Relaxed structures from a DFT study of S on C's site next to Si on C's site in SiC (P63mc); 4H polytype

They can include metastable forms, forms that only their symmetry keeps from distorting, and reference structures, such as a clean host or a free molecule. Many lattices were held, and may come from another functional. Learned potentials proposed many of the starting structures, and made any amorphous part.

A supercell with the defect (46 C, 1 S and 49 Si atoms, charge +2), relaxed in r2SCAN:
96
Lattice="9.2337 5.3311 0 -9.2337 5.3311 0 0 5.3311 10.0772" pbc="T T T"
Si -1.589 2.669 1.839
C 1.641 2.7 1.886
C -6.121 5.33 1.889
C 3.07 5.331 1.885
C 6.072 5.264 1.887
C -3.108 5.384 1.883
C 0.035 5.398 1.89
C -4.623 7.988 1.884
C -1.553 7.98 1.889
C 1.549 7.976 1.881
C 4.55 7.992 1.892
S 0.019 10.633 1.861
Si -4.583 4.431 2.531
Si 4.552 4.398 2.525
Si 1.551 4.48 2.531
Si -6.109 7.102 2.535
Si -3.114 7.114 2.522
Si 0.013 7.138 2.534
Si 3.06 7.08 2.521
Si -1.536 4.682 2.605
Si 5.934 6.977 2.628
Si -1.779 9.647 2.62
Si 1.779 9.63 2.606
Si 0.214 1.95 2.714
C 1.54 4.439 4.422
C -6.149 7.099 4.42
C -3.082 7.111 4.414
C 0.003 7.117 4.422
C 3.075 7.098 4.413
C -4.626 9.762 4.416
C -1.558 9.774 4.444
C 1.561 9.76 4.434
C 4.62 9.763 4.418
C -1.539 4.485 4.471
C 6.117 7.085 4.481
C 0.043 12.441 4.515
Si 3.08 5.327 5.043
Si -4.62 7.992 5.044
Si 7.676 8.008 5.039
Si -3.096 5.339 5.052
Si 0.014 5.341 5.055
Si -7.651 8.009 5.091
Si -1.543 7.984 5.051
Si 1.547 7.978 5.05
Si 4.596 7.995 5.071
Si -3.109 10.658 5.082
Si 0.01 10.654 5.054
Si 3.098 10.666 5.063
C 0.016 5.329 6.935
C -4.628 7.991 6.918
C -1.542 8 6.925
C 1.553 7.998 6.914
C 4.606 7.999 6.944
C -6.146 10.66 6.924
C -3.085 10.665 6.937
C 0.001 10.665 6.916
C 3.077 10.663 6.937
C 6.128 10.656 6.916
C -1.549 13.325 6.921
C 1.557 13.33 6.95
Si -1.566 6.2 7.476
Si 1.568 6.234 7.523
Si -3.11 8.897 7.524
Si 0.025 8.897 7.516
Si -0.001 14.19 7.521
Si -6.148 8.891 7.566
Si 3.08 8.892 7.565
Si 6.146 8.884 7.554
Si -1.543 11.548 7.553
Si 1.542 11.55 7.56
Si -4.62 11.557 7.564
Si 4.609 11.556 7.562
C -1.57 6.186 9.349
C 1.564 6.236 9.426
C -3.116 8.906 9.392
C 0.04 8.912 9.387
C 6.149 8.881 9.449
C -1.539 11.553 9.45
C -0.001 14.191 9.424
C -6.153 8.889 9.456
C 3.079 8.891 9.454
C -4.62 11.555 9.454
C 1.539 11.556 9.451
C 4.612 11.553 9.455
Si 0.001 5.333 9.729
Si -1.533 8.005 9.771
Si 1.545 8.014 10.06
Si 4.611 7.994 10.072
Si 6.134 10.648 10.057
Si -6.139 10.655 10.068
Si -3.079 10.667 10.064
Si 0.002 10.675 10.069
Si 3.074 10.664 10.071
Si -1.555 13.325 10.063
Si 1.554 13.324 10.06
Si 4.616 13.324 10.072

A supercell with the defect (46 C, 1 S and 49 Si atoms, charge +2), relaxed in HSE06:
96
Lattice="9.2337 5.3311 0 -9.2337 5.3311 0 0 5.3311 10.0772" pbc="T T T"
Si -1.591 2.67 1.838
C 1.642 2.701 1.886
C -6.12 5.33 1.889
C 3.07 5.332 1.884
C 6.071 5.263 1.887
C -3.108 5.385 1.883
C 0.035 5.398 1.891
C -4.622 7.989 1.884
C -1.553 7.98 1.889
C 1.548 7.976 1.881
C 4.549 7.992 1.892
S 0.019 10.632 1.861
Si -4.581 4.431 2.531
Si 4.551 4.398 2.524
Si 1.551 4.48 2.531
Si -6.108 7.102 2.534
Si -3.114 7.114 2.522
Si 0.013 7.139 2.534
Si 3.059 7.08 2.521
Si -1.536 4.685 2.606
Si 5.931 6.975 2.629
Si -1.781 9.646 2.622
Si 1.782 9.63 2.607
Si 0.215 1.951 2.715
C 1.539 4.438 4.423
C -6.15 7.099 4.42
C -3.082 7.111 4.414
C 0.002 7.117 4.422
C 3.075 7.098 4.412
C -4.626 9.762 4.415
C -1.557 9.774 4.445
C 1.561 9.76 4.435
C 4.62 9.763 4.418
C -1.538 4.484 4.472
C 6.117 7.085 4.481
C 0.043 12.441 4.516
Si 3.08 5.327 5.042
Si -4.62 7.992 5.043
Si 1.548 7.978 5.05
Si 7.676 8.008 5.038
Si -3.096 5.339 5.051
Si 0.014 5.341 5.056
Si -7.651 8.008 5.092
Si -1.544 7.984 5.052
Si 4.596 7.995 5.071
Si -3.109 10.658 5.082
Si 0.01 10.653 5.054
Si 3.098 10.665 5.063
C 0.017 5.329 6.937
C -4.628 7.991 6.918
C -1.542 8 6.927
C 1.553 7.998 6.914
C 4.606 8 6.944
C -6.146 10.66 6.924
C -3.085 10.665 6.938
C 0.001 10.665 6.916
C 3.077 10.663 6.937
C 6.127 10.655 6.916
C -1.549 13.325 6.92
C 1.557 13.33 6.951
Si -1.566 6.2 7.476
Si 1.569 6.234 7.524
Si -3.11 8.897 7.523
Si 0.026 8.897 7.515
Si -0.001 14.189 7.521
Si -6.148 8.892 7.566
Si 3.08 8.892 7.565
Si 6.146 8.884 7.554
Si -1.543 11.549 7.553
Si 1.542 11.549 7.56
Si -4.62 11.557 7.564
Si 4.609 11.556 7.562
C -1.571 6.186 9.349
C 1.565 6.237 9.426
C -3.116 8.906 9.392
C 0.041 8.912 9.387
C 6.149 8.881 9.449
C -1.539 11.554 9.45
C -0.001 14.19 9.424
C -6.153 8.889 9.456
C 3.079 8.891 9.454
C -4.62 11.555 9.454
C 1.539 11.555 9.451
C 4.612 11.554 9.455
Si 0.001 5.333 9.725
Si -1.533 8.006 9.766
Si 1.545 8.014 10.06
Si 4.611 7.995 10.071
Si 6.134 10.648 10.057
Si -6.139 10.655 10.067
Si -3.078 10.667 10.064
Si 0.001 10.674 10.069
Si 3.074 10.664 10.07
Si -1.555 13.325 10.063
Si 1.554 13.324 10.06
Si 4.617 13.324 10.073

A supercell with the defect (46 C, 1 S and 49 Si atoms, charge +2), relaxed in PBEsol:
96
Lattice="9.2337 5.3311 0 -9.2337 5.3311 0 0 5.3311 10.0772" pbc="T T T"
Si -1.596 2.667 1.833
C 1.645 2.703 1.883
C -6.119 5.332 1.887
C 3.07 5.332 1.883
C 6.07 5.263 1.884
C -3.108 5.383 1.882
C 0.036 5.397 1.889
C -4.622 7.988 1.882
C -1.552 7.978 1.888
C 1.546 7.974 1.878
C 4.548 7.995 1.89
S 0.018 10.634 1.859
Si -4.582 4.431 2.531
Si 4.55 4.396 2.525
Si 1.551 4.479 2.531
Si -6.108 7.101 2.534
Si -3.112 7.115 2.522
Si 0.012 7.139 2.534
Si 3.058 7.081 2.521
Si -1.534 4.686 2.609
Si 5.924 6.972 2.632
Si -1.781 9.646 2.622
Si 1.782 9.629 2.607
Si 0.215 1.954 2.718
C 1.54 4.438 4.422
C -6.15 7.098 4.419
C -3.081 7.111 4.414
C 0.002 7.116 4.422
C 3.076 7.098 4.411
C -4.625 9.762 4.415
C -1.557 9.774 4.447
C 1.56 9.761 4.436
C 4.619 9.763 4.417
C -1.538 4.483 4.474
C 6.118 7.086 4.483
C 0.042 12.441 4.521
Si 3.08 5.327 5.042
Si -4.62 7.992 5.043
Si 1.548 7.978 5.049
Si 7.676 8.008 5.036
Si -3.097 5.339 5.051
Si 0.015 5.341 5.057
Si -7.649 8.009 5.093
Si -1.543 7.984 5.052
Si 4.595 7.996 5.072
Si -3.109 10.658 5.082
Si 0.01 10.653 5.053
Si 3.098 10.666 5.063
C 0.018 5.328 6.94
C -4.629 7.99 6.917
C -1.542 8.001 6.929
C 1.554 7.998 6.914
C 4.605 8 6.945
C -6.145 10.659 6.923
C -3.084 10.666 6.939
C 0.001 10.666 6.917
C 3.076 10.663 6.937
C 6.125 10.654 6.916
C -1.55 13.325 6.92
C 1.558 13.33 6.952
Si -1.567 6.199 7.474
Si 1.57 6.235 7.525
Si -3.111 8.897 7.522
Si 0.027 8.898 7.514
Si -0.002 14.188 7.522
Si -6.147 8.892 7.567
Si 3.08 8.893 7.566
Si 6.146 8.883 7.555
Si -1.542 11.549 7.553
Si 1.541 11.549 7.561
Si -4.619 11.557 7.564
Si 4.608 11.556 7.563
C -1.574 6.186 9.349
C 1.568 6.238 9.427
C -3.119 8.908 9.392
C 0.043 8.913 9.387
C 6.149 8.881 9.449
C -0.001 14.187 9.424
C -6.152 8.889 9.457
C 3.079 8.891 9.454
C -4.619 11.555 9.454
C -1.538 11.553 9.45
C 1.539 11.555 9.451
C 4.612 11.554 9.456
Si 0.002 5.333 9.722
Si -1.533 8.007 9.757
Si -4.617 7.993 10.073
Si 1.546 8.014 10.061
Si 4.612 7.995 10.071
Si 6.134 10.649 10.058
Si -6.138 10.655 10.068
Si -3.078 10.667 10.064
Si 0.002 10.673 10.07
Si 3.074 10.664 10.071
Si -1.554 13.325 10.063
Si 1.553 13.324 10.06

A supercell with the defect (46 C, 1 S and 49 Si atoms, charge +2), relaxed in RPBE:
96
Lattice="9.2337 5.3311 0 -9.2337 5.3311 0 0 5.3311 10.0772" pbc="T T T"
Si -1.595 2.668 1.835
C 1.644 2.703 1.882
C -6.119 5.332 1.887
C 3.07 5.332 1.883
C 6.071 5.264 1.883
C -3.108 5.384 1.882
C 0.036 5.396 1.889
C -4.622 7.988 1.882
C -1.551 7.978 1.887
C 1.546 7.975 1.878
C 4.549 7.995 1.89
S 0.018 10.635 1.859
Si -4.582 4.431 2.531
Si 4.551 4.397 2.525
Si 1.55 4.479 2.531
Si -6.108 7.101 2.535
Si -3.112 7.115 2.523
Si 0.012 7.138 2.535
Si 3.058 7.081 2.521
Si -1.535 4.685 2.608
Si 5.927 6.973 2.632
Si -1.781 9.646 2.622
Si 1.782 9.629 2.607
Si 0.214 1.955 2.717
C 1.539 4.438 4.422
C -6.15 7.098 4.419
C -3.081 7.111 4.414
C 0.002 7.116 4.422
C 3.076 7.098 4.411
C -4.625 9.762 4.415
C -1.556 9.774 4.447
C 1.559 9.761 4.436
C 4.619 9.763 4.417
C -1.538 4.483 4.474
C 6.118 7.086 4.483
C 0.041 12.441 4.521
Si 3.08 5.327 5.042
Si -4.62 7.992 5.043
Si 1.548 7.978 5.049
Si 7.676 8.008 5.036
Si -3.097 5.339 5.051
Si 0.015 5.341 5.057
Si -7.65 8.009 5.092
Si -1.543 7.984 5.052
Si 4.595 7.996 5.072
Si -3.109 10.657 5.082
Si 0.01 10.653 5.053
Si 3.098 10.665 5.063
C 0.017 5.328 6.94
C -4.629 7.99 6.917
C -1.542 8.001 6.929
C 1.553 7.998 6.914
C 4.606 8 6.945
C -6.145 10.659 6.924
C -3.084 10.666 6.939
C 0.001 10.666 6.917
C 3.076 10.663 6.937
C 6.125 10.655 6.916
C -1.55 13.325 6.92
C 1.558 13.329 6.952
Si -1.567 6.199 7.475
Si 1.57 6.234 7.525
Si -3.111 8.897 7.523
Si 0.026 8.898 7.515
Si -0.002 14.188 7.522
Si -6.147 8.892 7.567
Si 3.08 8.893 7.566
Si 6.146 8.883 7.555
Si -1.542 11.549 7.553
Si 1.541 11.549 7.561
Si -4.619 11.557 7.564
Si 4.608 11.556 7.563
C -1.574 6.186 9.35
C 1.568 6.238 9.427
C -3.119 8.908 9.392
C 0.043 8.913 9.388
C 6.15 8.881 9.449
C -1.538 11.553 9.45
C -0.001 14.187 9.424
C -6.152 8.889 9.456
C 3.08 8.891 9.454
C -4.619 11.555 9.454
C 1.539 11.555 9.451
C 4.612 11.554 9.455
Si 0.002 5.333 9.721
Si -1.533 8.007 9.76
Si -4.617 7.993 10.073
Si 1.545 8.014 10.061
Si 4.612 7.995 10.071
Si 6.134 10.648 10.057
Si -6.138 10.655 10.067
Si -3.078 10.667 10.064
Si 0.001 10.673 10.07
Si 3.074 10.664 10.07
Si -1.555 13.324 10.063
Si 1.554 13.324 10.059
